Calculated properties

At the optPBE-vdW level, a gallium atom occupying a zinc lattice site (Ga_{Zn}) in ZnSn2 in I4/mcm (1-in-8 replacement) shows a substitution energy of 0.06 eV.